DFT results

MACE-MPA-0+D3(BJ) (machine-learned potential) predicts that triclinic ordered Sn0.5Si0.25Ge0.25O2 (#1) has a volume of 14.9 Å³ per atom. DFT (LDA) predicts that the (100) surface plane of tetragonal LaRhGe3 (#107) (8.9 Å slab) (remark: doubtful) has an electronic density of states near the Fermi level (within about 0.2 eV) of 0.480 states/eV per atom. DFT-PBE gives the (101) surface plane of tetragonal SrFe2As2 (#139) (7.5 Å slab) (remark: doubtful) a γ_surf of 0.95 J m-2. DFT-r2SCAN gives the (110) surface of YScInN3 (I4mm) (9.4 Å film) a CBM depth below vacuum of 2.57 eV.